Simulation summary

Crystal; Symmetry; Theory; Energy of formation [eV/atom]
HfAgSi; P-6m2; mBEEF; -0.21
tetragonal Co1 Ni2 Pt2; I4mm; r²SCAN; -0.08
Sr5Mg; R32; PBEsol; 0.05
orthorhombic Mo2 N3 V1; Amm2; r²SCAN; -0.73